WHg7As16 [No. 1] by r²SCAN (remark: the magnetic order is undecided) → largest atomic magnetic moment 0.65 μ_B, saturation magnetization 0.02 T, spin polarization ratio at the Fermi energy (absolute value) 23 %, min(E_non-FM) − EFM 1 meV per magnetic atom
Ag8Zn3Sc4ZrF28(1 1 -1) surface [No. 1] by r²SCAN (remark: perhaps lowered by a distortion) → surface formation energy 0.4 J/m^2
FeCo4 [No. 87] by r²SCAN → cell volume per atom 11 Å^3/atom
ZnAs2O4 (zinc metaarsenite) [No. 14] by r2SCAN+D4 → D_calc 4.66 g/cc, decomposition energy (negative if stable) -14 meV/atom; vs experiment: density = 4.62 g/cm³ (leiteite, single crystal)
CuAl31Bi16P16 [No. 5] by r2SCAN+rVV10 → heat of formation -0.3 eV per atom
MgZr3N [Pm-3m] by r²SCAN → shear modulus G 70 GPa, elastic modulus 178 GPa
CuAl2-type iron digermanide(3 1 2) surface by r²SCAN → E_vac − EF 4.4 eV
PdZn8In7P8S8 [No. 160] by B3LYP → net magnetic moment μ 0.0 μB per atom
BaCu3Si2 [Cmcm] by r²SCAN → heat of formation -0.2 eV per atom
RbNa2Bi [No. 59] by r2SCAN+rVV10 → heat of formation -0.5 eV per atom
SrTiSi2O7 [No. 63] by HSE06 → computed minimum direct energy gap 5.84 eV
Ag18NiN6Se5O18 [P3] by r²SCAN → net magnetic moment μ 0.0 μB per atom